Simulation summary

vdW-DF2 gives C1 Si2 Sn1 (#42) (remark: doubtful: it includes the strain energy of another functional's geometry) a formation energy of 0.45 eV/atom. HSE06 predicts that Au4 Pd3 Sc2 (#12) has a formation energy of -0.77 eV/atom. SG4 predicts that Ca5MgTe5S (Cm) (remark: doubtful: it includes the strain energy of another functional's geometry) has a formation energy of -1.50 eV/atom. HSE06 gives Al1 Ta3 (#63) (remark: doubtful: it includes the strain energy of another functional's geometry) a formation energy of -0.23 eV/atom. In experiments on Al1 Ta3 (phase not stated), the formation enthalpy is -37.2 kJ/mol (298 K, Knudsen effusion mass spectrometry). r2SCAN gives Ir1 O6 Sr3 (#12) (remark: doubtful: two programs disagree under PBEsol) a formation energy of -2.29 eV/atom. WC predicts that Br4 Cl2 K1 Mg1 Sb1 (#5) has a formation energy of -1.38 eV/atom. PBEsol predicts that ordered Ba0.5Sr1.5HfSe4 (#6) has a formation energy of -1.64 eV/atom. LDA predicts that an isolated sheet of Br2 F1 K1 Sn1 (#11) (1 layer) (remark: doubtful: it includes the strain energy of another functional's geometry) has a formation energy of -1.83 eV/atom. PET-OMAD-S (machine-learned potential) predicts that Sn1 V8 (#139) has a formation energy of -0.03 eV/atom. HSE06 gives Au3 Sn1 Ta12 (#202) a formation energy of -0.08 eV/atom. r2SCAN gives Mn5 Ni1 (#189) a formation energy of 0.40 eV/atom. BEEF-vdW gives P1 Pd1 Sr1 (#198) (remark: doubtful: it includes the strain energy of another functional's geometry) a formation energy of -0.96 eV/atom. r2SCAN gives Au1 Pd4 Sc5 (#123) a formation energy of -0.91 eV/atom. LDA gives ordered Si0.5Ge0.5S2 (#4) a formation energy of -0.60 eV/atom. LDA gives S5 Se1 Ta1 W2 (#8) a formation energy of -1.04 eV/atom. WC predicts that F1 O4 P1 W1 (#15) (remark: doubtful: it includes the strain energy of another functional's geometry) has a formation energy of -2.01 eV/atom. MACE-MPA-0 (machine-learned potential) gives In5 Se1 (#8) a formation energy of -0.11 eV/atom. HSE06 gives Mg2 Ni1 Y1 (#63) (remark: doubtful: it includes the strain energy of another functional's geometry) a formation energy of -0.25 eV/atom. MACE-MPA-0 (machine-learned potential) gives As4 La3 Sc1 Te4 (#6) a formation energy of -1.22 eV/atom. r2SCAN predicts that V4CuAgGa2 (Pm) has a formation energy of -0.06 eV/atom. PET-OMat-S+D3(BJ) (machine-learned potential) gives Ag2 Mg1 S4 Ti1 (#82) a formation energy of -0.88 eV/atom. r2SCAN+rVV10 gives As1 Mn1 O8 Y2 (#119) (remark: doubtful: it includes the strain energy of another functional's geometry) a formation energy of -2.69 eV/atom. LDA predicts that Ag3 As2 Cs2 Rb1 (#166) has a formation energy of -0.33 eV/atom. r2SCAN predicts that Cu2ZnSnSeTe3 (Cm) has a formation energy of -0.31 eV/atom. r2SCAN+D3(BJ) predicts that ordered P2Se2.75S0.25 (#1) has a formation energy of -0.08 eV/atom. HSE06 gives Mn4Ir2Rh4Pt2AlGa3 (Fmm2) (remark: doubtful: it includes the strain energy of another functional's geometry) a formation energy of -0.84 eV/atom. SCAN+rVV10 predicts that Mg1 Ti1 (#129) (remark: doubtful: it includes the strain energy of another functional's geometry) has a formation energy of 0.03 eV/atom. HSE06+D3(BJ) gives Ge1 Nb1 Te4 (#36) (remark: doubtful: it includes the strain energy of another functional's geometry) a formation energy of -0.27 eV/atom. SevenNet-l3i5+D3(BJ) (machine-learned potential) gives Cu4 La3 O4 S2 Sb1 Se2 (#107) a formation energy of -1.77 eV/atom. SG4 gives Ag2 Au1 Cu5 In6 Sn2 (#42) (remark: doubtful: it includes the strain energy of another functional's geometry) a formation energy of -0.03 eV/atom. PBEsol gives Cl6 Cs2 Os1 (#225) a formation energy of -1.27 eV/atom. HSE06 gives Zr5Te6 (P-3m1) (remark: doubtful: it includes the strain energy of another functional's geometry) a formation energy of -1.05 eV/atom.